crystal  space group  theory  remark  energy of mixing from Sr2AlTaO6 and Ba2AlTaO6 in the Fm-3m structure [meV/atom]
BaSrAlTaO6  No. 216  WC  doubtful: it includes the strain energy of another functional's geometry  6.955